First-principles data

Sc8As3SeS4 (space group R-3m, no. 166)
functional: r²SCAN
cell volume per atom: 19.1 A^3/atom

La11Mg9Ni4 (space group Cmmm)
functional: r²SCAN
cell volume per atom: 27.9 A^3/atom